Compound; Space group; System; Functional; Remark; Result
NH₃-facilitated reaction of water with SiH(SiH₃)(OH)-SiH₃ (a silicon cluster model) that breaks the Si–Si bond in aqueous solution; -; 3 further explicit waters, etchant at 1 mol/L, associative path; DLPNO-CCSD(T)/CBS//B3LYP-D4 plus ωB97M-V/SMD solvation; this method missed its lab check; "reactant-complex free energy at 25 °C, referenced to the free reactants 22.7 kJ/mol; ΔG_TS1 referenced to the separate reactants (Si–O bond making and H transfer, T = 25 °C) 57.8 kJ/mol; G(first intermediate, adduct) − G(separated reactants) at 25 °C 51.8 kJ/mol; ΔG‡ of TS2 (Si–Si scission, 25 °C) measured from the separated reactants 64.7 kJ/mol; relative Gibbs energy ΔG of INT2 (bond cleaved, incoming group bound to the central atom, 25 °C, separated reactants as zero) 46.7 kJ/mol; Gibbs free energy of TS3 (H transfer) relative to the separated reactants at 25 °C 52.4 kJ/mol"
GeH₂I₂ + HI → GeHI₃ + H₂ (gas-phase protonolysis); -; -; transition-state theory with Eckart tunneling on PBE0-D3(BJ)//ωB97X-D3(BJ); the same calculation in ωB97M-V missed its lab check on rates; "log₁₀[k∞(100 °C)/(cm³ molec⁻¹ s⁻¹)] -33.0; log₁₀[k∞(200 °C)/(cm³ molec⁻¹ s⁻¹)] -28.8; log₁₀[k∞(300 °C)/(cm³ molec⁻¹ s⁻¹)] -26.0; log₁₀[k∞(400 °C)/(cm³ molec⁻¹ s⁻¹)] -24.0"
a single Rh adatom on hydroxylated monoclinic HfO2(-111), with 2.3 terminal OH and 2.3 bridging OH per nm²; -; unreacted with the surface; HSE06+D3(BJ)//r2SCAN+rVV10; "the same calculation in r2SCAN+rVV10 missed its lab check; may include a change of the surface itself"; E_bind vs. free atom (> 0 if bound) 2.54 eV
ZnTe (zinc telluride); -; substitutional antimony impurity at the zinc site (SbZn), net spin 1 μB at charge +2 and 0 μB at charge +1; HSE06; such values missed their lab check; spectral width of the emission at T = 0 K (e⁻ capture, initial q = +2) 0.14 eV
GaN (gallium mononitride); -; complex formed by a substitutional manganese impurity at the gallium site and a substitutional boron impurity at the gallium site (MnGa–BGa), charge -1, spin 5/2, about C1 symmetry, nucleus: Mn with 4 N at 2.07 to 2.12 Å, part of the defect and with the most spin; DD-PBE0 on HSE06 geometries; not checked against measurements; manganese-55 quadrupolar coupling constant 12.2 MHz
rutile TiO2; P42/mnm; Os on Ti's site, charge 0, spin 1, about D2h symmetry, nucleus: O with 3 Ti at 1.94 to 1.98 Å, 4.59 Å from the atom with the most spin, mean of 8 alike; r2SCAN on HSE06 geometries; in a test radical the isotropic part was over 25% off the all-electron value; "¹⁷O A_iso -0.20 MHz; ¹⁷O dipolar hyperfine coupling T (A∥ = a_iso + 2T) -0.29 MHz"
the aqueous cleavage of the Zn-Te bond of Zn(OH)(H2O)2-TeH (a cluster model of ZnTe) by water; -; 3 further explicit waters, in pure water, hydrolysis; LC-ωPBE-D3(BJ)/SMD//B3LYP-D4; "this method missed its lab check; the vibrations don't confirm a saddle; includes the metal's uptake of water; the metal may hold too few waters"; ΔGTS relative to the free reactants for Zn–Te bond scission at 25 °C 43.9 kJ/mol
Al(C₂H₅)₃Cl* → Al(C₂H₅)₂Cl* + C₂H₅* on the Al/Cu-terminated η2-CuAl(001) surface, indexed with b < c < a; -; -; optB88-vdW//rev-vdW-DF2; the same calculation in rev-vdW-DF2 missed its lab check; barrier height from the adsorbed reactant to the transition state 0.49 eV
c-boron nitride; -; boron-vacancy-assisted migration of boron-site scandium, path: the lowest for long-range travel, charge -3; PBEsol; not checked against measurements; "lowest eigenvalue of the saddle-point elastic dipole tensor relative to the orientation-averaged ground state (positive for lattice expansion) -22.9 eV; intermediate principal value of the saddle-point elastic dipole tensor relative to the orientation-averaged ground state (positive = expansive) 1.4 eV; max. principal value of the migration dipole tensor, transition state minus orientational average of the ground state (> 0 for expansion) 22.9 eV"
elementary step *Al(CH₃)₃F + *PtF₅ → *Al(CH₃)₂F + *Pt(CH₃)F₅ on the Pt(111) surface; -; -; optB88-vdW//rev-vdW-DF2; "this method puts whole depositions too far uphill; a bond is so stretched that an adsorbate may be little more than its pieces"; reaction energy with each species adsorbed separately -0.77 eV
wurtzite GaN co-doped with Zn (25% of cation sites) and Sn (25% of cation sites); -; stress-free, one quasi-random Ga24Zn12Sn12N48 cell, lowest unconstrained path found for polarization reversal in 48 formula units; r2SCAN+rVV10; -; "volume per cation at the transition state 25.31 Å³; transition-state c/a ratio 1.645; computed Eg (at the transition state) 0.40 eV"
gaseous CF2=CH; -; name: 2,2-difluorovinyl radical; G0W0@ωB97X-D3(BJ)//ωB97X-D3(BJ); not checked against measurements; "EB of occupied level 13 (numbered from the HOMO, degenerate levels grouped) 26.0 eV; EB of occupied level 14 (numbered from the HOMO, degenerate levels grouped) 38.4 eV; EB of occupied level 15 (numbered from the HOMO, degenerate levels grouped) 40.3 eV"
interstitial H in amorphous In2O3 (in cells of 150 atoms); -; Fermi level at the conduction band minimum, against ½H2; HISS; "a learned potential made the glass; the activation energy is too high, to judge by measurements on In-Ga-Zn oxides"; standard deviation over samples of the minimum E_form plus long-range migration barrier, charge state +1 0.07 eV
NiCl₂(101̄4) surface with one added formula unit of NiCl₂; -; reaction NiH2* → NiH2(g) at the added Ni atom (originally bonded to 4 Cl), 1.44 nm² cell; ωB97M-V//r2SCAN+rVV10; "not checked against measurements; a state may be metastable; another spin state is close in energy"; desorption energy of the volatile etch product 2.00 eV
monoclinic ZrO2; P21/c; interstitial Zr, net spin 1 μB at charge +1 and 0 μB at charge 0; HISS; -; "configuration-coordinate difference ΔQ between the q = +1 and q = 0 equilibrium geometries 1.96 amu^½ Å; maximum atomic displacement between charge states +1 and 0 0.15 Å"
amorphous In-Ga-Zn oxide (In:Ga:Zn = 3:1:2); -; "O atom (bonded to 1 In, 1 Ga and 1 Zn; 2.03 Å from the defect) at interstitial H (charge +1; as a hydroxyl; nearest metals Zn at 2.5 Å, In at 2.5 Å, In at 2.8 Å, In at 2.9 Å and Ga at 2.9 Å)"; HSE06 on r2SCAN geometries; "such values missed their lab check; a learned potential made the glass"; C_Q(¹⁷O) 3.94 MHz
monoclinic gallium sesquioxide; -; substitutional phosphorus impurity at the oxygen site (PO), on the O site with 3 Ga neighbours at a mean 1.91 Å, net spin 0 μB at charge +3 and 1 μB at charge +2, in a metastable form at charge +3; DD-r2SCAN; "it has rearranged away from the named sites; a lower electronic state was found; one charge is never the lowest (negative U); the host also self-traps holes; such values missed their lab check"; vertical emission energy for radiative capture of a hole by the defect in charge state +2 0.87 eV
wurtzite AlN; P63mc; interstitial N, net spin 1 μB at charge +2 and 2 μB at charge +1; HSE06 + one-dimensional multiphonon theory; "other routes probably dominate; depends on where the coupling is taken; such values missed their lab check badly, and real capture can be far faster"; "direct nonradiative multiphonon hole capture cross section at T = 300 K, initial charge state +1 1.1e-20 cm²; direct nonradiative multiphonon hole capture cross section at T = 150 K, initial charge state +1 9.5e-22 cm²; direct nonradiative multiphonon hole capture cross section at T = 450 K, initial charge state +1 4e-20 cm²; Cp (300 K, direct multiphonon capture, defect charge q = +1 before capture) 1e-13 cm³/s; thermal activation energy of σp near 300 K, hole capture by the defect in charge state +1 0.09 eV"
sapphire (aluminum(III) oxide); -; substitutional manganese impurity at the aluminum site (MnAl), charge +1, spin 3/2, about C3 symmetry, nucleus: O with 3 Al at 1.88 to 2.02 Å and 1 Mn at 1.92 Å, 1.92 Å from the atom with the most spin, mean of 3 alike; r2SCAN on HSE06 geometries; the sign means little, as η is near 1; ¹⁷O nuclear quadrupole coupling e²Qq/h -3.28 MHz
Si–O bond cleavage in SiF₃-OSiH₃ (a cluster model of SiO₂) by F⁻ in aqueous solution; -; no further explicit waters, etchant at 1 mol/L, associative path; r2SCAN-D4/SMD//B3LYP-D4; "this method missed its lab check; the change with temperature is unreliable; rough, as its top isn't a saddle; with so few waters the barrier may be far off"; log10 of the Eyring rate constant per bond (s⁻¹) at 80 °C and 1 M etchant -8.1
product complex for the gas-phase ligand-exchange reaction RuCl₂(CO)₃ + Zn(C₂H₅)₂ → Ru(C₂H₅)Cl(CO)₃ + Zn(C₂H₅)Cl; -; singlet; r2SCAN-D4//ωB97X-D3(BJ); not checked against measurements; enthalpy change from the free reactants at 298 K -211.9 kJ/mol
amorphous In-Ga-Zn oxide (In:Ga:Zn = 1:3:2); -; "O atom (bonded to 2 Ga and 1 Zn; 3.10 Å from the defect) at an O vacancy with one H 3.9 Å away (charge -1; as H on metal; the missing O was bonded to 2 Ga and 1 Zn; the metals nearest to the vacant site are Zn at 1.2 Å, Ga at 1.8 Å, Ga at 2.2 Å, Zn at 3.1 Å and Zn at 3.6 Å)"; HSE06 on r2SCAN geometries; "such values missed their lab check; a learned potential made the glass; metals trap two of the electrons, and in HSE06 such forms are almost never as stable as charge +1; includes a lasting rearrangement of the glass"; C_Q(¹⁷O) 4.25 MHz
TiB₂ (titanium diboride); P6/mmm; magnesium diffusing interstitially; PBEsol on r2SCAN geometries; not checked against measurements; "in-plane migration barrier, (001) plane 0.62 eV; 3D migration barrier 1.36 eV; ΔE (true interstitial − most stable form, on a host atom's site) 0.12 eV; migration barrier for purely interstitial diffusion, without occupying a host lattice site 0.51 eV"
gas-phase ligand-exchange reaction Al(CH₃)₂Cl + BCl₃ → Al(CH₃)Cl₂ + BCl₂CH₃; -; -; ωB97M-V//ωB97X-D3(BJ); not checked against measurements; singlet TS enthalpy relative to isolated reactants (T = 298 K) 8.8 kJ/mol